Calculated properties

* first transition state in the aqueous cleavage of the Si-O bond of Si(OH)3-OTi(OH)3 (a cluster model of a silicate of Ti) by acid hydrolysis with H3O⁺, 3 further explicit waters, etchant at 1 mol/L, associative path; at this point: Si-O forms and H transfer: B3LYP-D4/C-PCM Si-O distance (bond to the leaving group) 1.696 Å, magnitude of the imaginary frequency 661 cm-1, Si-O distance (forming bond) 1.860 Å, angle between the forming bond and the bond to the leaving group 86 degrees
* transition state of the gas-phase reaction Hf(CH3O)(MeCp)2(CH3) + cyclo[OSiH2OSiH2OSiH2] → Hf(OSiH2OSiH2OSiH2OCH3)(MeCp)2(CH3), singlet path; second reactant: a molecular model of a siloxane ring of three Si; surface modeled: silica: ωB97X-D3(BJ) Si-O distance (forming bond) 1.78 Å, Si-O Mayer bond order (forming bond) 0.71
* the product complex of the gas-phase ligand exchange Cu(dmap)2 + SiH(CH3)3 → CuH(dmap) + Si(CH3)3(OCH(CH2N(CH3)2)(CH3)), doublet; dmap: 1-dimethylamino-2-propoxide: ωB97X-D3(BJ) Si-O distance (bond that the reaction forms) 1.66 Å, Si-O Mayer bond order (bond that the reaction forms) 1.05
* second transition state in the aqueous cleavage of the Si-O bond of Si(CH2CH2CF3)(OH)2-OSiH3 (a cluster model of a low-k film or a silane's monolayer) by HF2⁻, 3 further explicit waters, etchant at 1 mol/L, associative path; at this point: Si-O breaks and H transfer: B3LYP-D4/C-PCM Si-O distance (bond to the leaving group) 1.920 Å, magnitude of the imaginary frequency 97 cm-1
* intermediate in the aqueous cleavage of the Si-O bond of Si(CH2OH)(OH)2-OSiH3 (a cluster model of a low-k film or a silane's monolayer) by water, 3 further explicit waters, in pure water, associative path; at this point: adduct: B3LYP-D4/C-PCM Si-O distance (bond to the leaving group) 1.796 Å
* transition state of the gas-phase ligand exchange Pt(acac)2 + SiH(CH3)3 → PtH(acac) + Si(CH3)3(OC(CH3)(CHC(CH3)(O))), singlet path, step 2 of 2; acac: acetylacetonate: ωB97X-D3(BJ) Si-O distance (bond that the reaction forms) 1.84 Å, Si-O Mayer bond order (bond that the reaction forms) 0.69
* the second transition state in the aqueous cleavage of the Si-O bond of Si(OH)2F-OH by HF2⁻ with NH4⁺, 3 further explicit waters, etchant at 1 mol/L, its parts already together, associative path; at this point: H transfer: B3LYP-D4/C-PCM Si-O distance (bond to the leaving group) 1.709 Å, magnitude of the imaginary frequency 555 cm-1
* the second intermediate in the aqueous cleavage of the Si-O bond of Si(OH)3-OSi(NH2)3 (a cluster model of silicon oxynitride) by water (helped by H3PO4), 3 further explicit waters, etchant at 1 mol/L, associative path; at this point: adduct: B3LYP-D4/C-PCM Si-O distance (bond to the leaving group) 1.985 Å
* initial intermediate in aqueous-phase Si–O bond breaking by H₃PO₄ in the Si(OSiH₃)(OH)₂–OSiH₃ cluster model of SiO₂, 1 further explicit water, etchant at 1 mol/L, associative path; at this point: adduct: B3LYP-D4/C-PCM Si-O distance (bond to the leaving group) 1.650 Å
* third intermediate in the aqueous cleavage of the Si-O bond of SiF-O at a corner of the prism Si6O9, on the edge between its two triangles, whose other corners bear H (a cluster model of SiO2) by HF2⁻, 3 further explicit waters, etchant at 1 mol/L, associative path; at this point: adduct: B3LYP-D4/C-PCM Si-O distance (bond to the leaving group) 2.054 Å
* second intermediate in the aqueous cleavage of the Si-O bond of Si(OH)3-OHf(OH)3 (a cluster model of a silicate of Hf) by F⁻, 3 further explicit waters, etchant at 1 mol/L, associative path; at this point: adduct: B3LYP-D4/C-PCM Si-O distance (bond to the leaving group) 1.829 Å, Si-F distance (new bond) 1.720 Å, angle between the new bond and the bond to the leaving group 177 degrees
* second transition state in the aqueous cleavage of the Si-O bond of SiF3-OAl(OH)3⁻ (a cluster model of a silicate of Al) by F⁻, 3 further explicit waters, etchant at 1 mol/L, associative path; at this point: Si-O forms: B3LYP-D4/C-PCM (remark: continuum solvation is poor at so high a charge) Si-O distance (bond to the leaving group) 1.657 Å, magnitude of the imaginary frequency 97 cm-1, Si-O distance (forming bond) 2.611 Å, angle between the forming bond and the bond to the leaving group 80 degrees
* first transition state in the aqueous cleavage of the Si-O bond of Si(NH2)(OH)2-OSiH3 (a cluster model of silicon oxynitride) by HO2⁻ (keeping its O-O bond), 3 further explicit waters, etchant at 1 mol/L, associative path; at this point: Si-O forms and H transfer: B3LYP-D4/C-PCM Si-O distance (bond to the leaving group) 1.702 Å, magnitude of the imaginary frequency 222 cm-1, Si-O distance (forming bond) 2.140 Å, angle between the forming bond and the bond to the leaving group 178 degrees
* the first transition state in the aqueous cleavage of the Si-O bond of Si(OH)2-O in the ring Si(OH)2O(SiH2O)3 (a cluster model of SiO2) by HF with HCl, 3 further explicit waters, etchant at 1 mol/L, its parts already together, associative path; at this point: Si-F forms and 3 H transfers: B3LYP-D4/C-PCM Si-O distance (bond to the leaving group) 1.615 Å, magnitude of the imaginary frequency 231 cm-1, Si-F distance (forming bond) 2.288 Å, angle between the forming bond and the bond to the leaving group 81 degrees
* first transition state in the aqueous cleavage of the Si-O bond of SiF3-OHf(OH)3 (a cluster model of a silicate of Hf) by H3PO4, 3 further explicit waters, etchant at 1 mol/L, associative path; at this point: Si-O forms: B3LYP-D4/C-PCM Si-O distance (bond to the leaving group) 1.580 Å, magnitude of the imaginary frequency 63 cm-1, Si-O distance (forming bond) 2.418 Å, angle between the forming bond and the bond to the leaving group 84 degrees
* the first transition state in the aqueous cleavage of the Si-O bond of Si(OSiH3)2(CH3)-OSiH3 (a cluster model of a low-k organosilicate) by water (helped by acetic acid), 3 further explicit waters, etchant at 1 mol/L, associative path; at this point: Si-O forms: B3LYP-D4/C-PCM Si-O distance (bond to the leaving group) 1.707 Å, magnitude of the imaginary frequency 64 cm-1, Si-O distance (forming bond) 2.199 Å, angle between the forming bond and the bond to the leaving group 176 degrees
* third transition state of the Si-O cleavage reaction in the aqueous etching of SiO₂ by HF (modeled with the Si(OH)₂F-OSi(OH)₃ cluster), 4 further explicit waters, etchant at 1 mol/L, associative path; at this point: Si-O breaks: B3LYP-D4/C-PCM Si-O distance (bond to the leaving group) 2.216 Å, magnitude of the imaginary frequency 120 cm-1
* the gas-phase protolysis Si(OCH3)4 + CH3CH2OH → Si(OCH2CH3)(OCH3)3 + CH3OH: ωB97X-D3(BJ) Si-O distance (reacting bond in the first reactant) 1.63 Å, Si-O Mayer bond order (reacting bond in the first reactant) 1.21, Hirshfeld charge on the Si in the first reactant 0.55 e, H-O distance (reacting bond in the second reactant) 0.96 Å, H-O Mayer bond order (reacting bond in the second reactant) 0.98
* fourth intermediate in the aqueous cleavage of the Si-O bond of Si(OSiH3)2F-OSiH3 (a cluster model of SiO2) by water (helped by F⁻), 3 further explicit waters, etchant at 1 mol/L, associative path; at this point: adduct: B3LYP-D4/C-PCM Si-O distance (bond to the leaving group) 1.897 Å
* first transition state in the aqueous cleavage of the Si-O bond of Si(CH2CH2CF3)(OH)2-OSiH3 (a cluster model of a low-k film or a silane's monolayer) by acid hydrolysis with H3O⁺, 3 further explicit waters, etchant at 1 mol/L, associative path; at this point: Si-O forms and 2 H transfers: B3LYP-D4/C-PCM Si-O distance (bond to the leaving group) 1.823 Å, magnitude of the imaginary frequency 121 cm-1, Si-O distance (forming bond) 2.015 Å, angle between the forming bond and the bond to the leaving group 176 degrees
* second transition state in the aqueous cleavage of the Si-O bond of SiH(CH3)2-OSiH3 (a cluster model of a silylated oxide or low-k film) by HF2⁻, 3 further explicit waters, etchant at 1 mol/L, associative path; at this point: Si-O breaks and H transfer: B3LYP-D4/C-PCM Si-O distance (bond to the leaving group) 2.351 Å, magnitude of the imaginary frequency 72 cm-1
* third transition state in the aqueous cleavage of the Si-O bond of Si(OSiH3)2(OH)-OH (a cluster model of SiO2) by two HF, 3 further explicit waters, etchant at 1 mol/L, its parts already together, associative path; at this point: Si-O breaks: B3LYP-D4/C-PCM Si-O distance (bond to the leaving group) 2.296 Å, magnitude of the imaginary frequency 149 cm-1